gaseous Ru(iPrCp)2, name: bis(isopropylcyclopentadienyl)ruthenium; binary-encounter-Bethe (BEB) theory on Hartree-Fock orbitals with an ωB97M-V threshold (remark: not checked against measurements); total ionization cross section at an incident electron energy of 8 eV: 0.351 Å²; total ionization cross section at an incident electron energy of 10 eV: 1.72 Å²
β-Ga2O3, complex of an O interstitial and Sn substituting for Ga, charge 0, spin 1/2, on the Ga site with 6 O at a mean 2.00 Å, about C1 symmetry, nucleus: Ga with 5 O at 1.83 to 2.22 Å, 2.22 Å from the atom with the most spin; hybrid DFT (HSE06) (remark: this charge is never the stable one; the isotropic part lacks core polarization); gallium-69 hyperfine parameter along the principal axis of weakest coupling: -64.1 MHz; ⁶⁹Ga A-tensor eigenvalue of intermediate magnitude: -65.9 MHz; ⁶⁹Ga principal hyperfine coupling constant (largest in magnitude): -70.0 MHz